Computed values

[PBEsol] α-cristobalite SiO2(101) with 4.9 single silanols per nm², band of the rock of CH3 bonded to C (the 4th highest in wavenumber of 5 such; one mode per cell) at the reacting site after the step O-SiMe3* + [AlMe2(OiPr)]2 → O-Al2Me3(OiPr)2* + SiMe4 (earlier: SiMe3(NMe2) binds at O-H and loses NMe2 as HNMe2), 1.6 nm² cell (remark: not checked against measurements; the product may have lower forms; rough, from few k-points): infrared band strength per cell, summed over the two in-plane axes = 12 km/mol